Calculated properties

1. gaseous WF2(OH), name: difluoro(hydroxo)tungsten: r2SCAN-D4//ωB97X-D3(BJ) (remark: a ground state's spin is unsure) electronic energy difference E(doublet) − E(quartet) 0.08 eV
2. gaseous WSF, name: fluorosulfidotungsten: B2GP-PLYP-D3(BJ)//ωB97X-D3(BJ) (remark: the doublet is spin-contaminated, so the true gap may differ much) electronic energy difference E(doublet) − E(quartet) 0.43 eV
3. gaseous WFCl3⁻, quartet, anion of: trichlorofluorotungsten: r2SCAN-D4//ωB97X-D3(BJ) (remark: the doublet is spin-contaminated, so the true gap may differ much) electronic energy difference E(doublet) − E(quartet) 0.33 eV
4. gaseous Mo(iPrCp)H2, name: dihydrido(isopropylcyclopentadienyl)molybdenum: PBE0-D3(BJ)//ωB97X-D3(BJ) electronic energy difference E(doublet) − E(quartet) 0.25 eV
5. gaseous Co(NH2)(chd)⁺, quartet, cation of: amido(1,3-cyclohexadiene)cobalt: B2GP-PLYP-D3(BJ)//ωB97X-D3(BJ) (remark: the doublet is spin-contaminated, so the true gap may differ much; a ground state's spin is unsure) electronic energy difference E(doublet) − E(quartet) -0.24 eV
6. gaseous TiCpMe⁻, quartet, anion of: (cyclopentadienyl)(methyl)titanium: ωB97M-V//ωB97X-D3(BJ) (remark: the doublet is spin-contaminated, so the true gap may differ much; a ground state's spin is unsure; more diffuse functions might bind the anion more) electronic energy difference E(doublet) − E(quartet) 0.04 eV
7. gaseous CoCp(PH3)⁺, quartet, cation of: (cyclopentadienyl)(phosphine)cobalt: r2SCAN-D4//ωB97X-D3(BJ) (remark: the doublet is spin-contaminated, so the true gap may differ much) electronic energy difference E(doublet) − E(quartet) 0.17 eV
8. gaseous MoCl2Br2⁻, quartet, anion of: dibromodichloromolybdenum: B2GP-PLYP-D3(BJ)//ωB97X-D3(BJ) (remark: the doublet is spin-contaminated, so the true gap may differ much) electronic energy difference E(doublet) − E(quartet) 0.49 eV
9. gaseous Co(MeCp)(CO)⁺, quartet, cation of: carbonyl(methylcyclopentadienyl)cobalt: r2SCAN-D4//ωB97X-D3(BJ) (remark: the doublet is spin-contaminated, so the true gap may differ much; a ground state's spin is unsure) electronic energy difference E(doublet) − E(quartet) -0.16 eV
10. gaseous W(CO)2(N2)⁺, quartet, cation of: dicarbonyl(dinitrogen)tungsten: ωB97M-V//ωB97X-D3(BJ) electronic energy difference E(doublet) − E(quartet) 0.19 eV
11. gaseous Fe(C2Me2)(CO)3⁺, quartet, cation of: (2-butyne)tricarbonyliron: r2SCAN-D4//ωB97X-D3(BJ) (remark: a ground state's spin is unsure) electronic energy difference E(doublet) − E(quartet) -0.16 eV
12. gaseous Re(OH)3⁺, quartet, cation of: trihydroxorhenium: ωB97M-V//ωB97X-D3(BJ) (remark: a ground state's spin is unsure) electronic energy difference E(doublet) − E(quartet) 0.11 eV